Simulation summary

gas-phase silylation reaction RuCl2(CO)3 + Si2H6 → Ru(SiH3)Cl(CO)3 + SiH3Cl / PBE0-D3(BJ)//ωB97X-D3(BJ) (remark: not checked against measurements) / enthalpy of activation at 298 K (singlet pathway, from separated reactants) -21.3 kJ/mol